F on the O site paired with Sr on the La site in rhombohedral LaAlO$_3$ (charge 0, atom: Sr with 1 F at 2.54 Å, 11 O at 2.61 to 2.83 Å and 2 Al at 3.22 Å, part of the defect) was studied in HSE06 ΔSCF on r2SCAN geometries (remark: such values missed their lab check, which had only other elements), where its core-level Sr 3d binding-energy shift (relative to Sr on La's site at charge -1) equals 0.30 eV.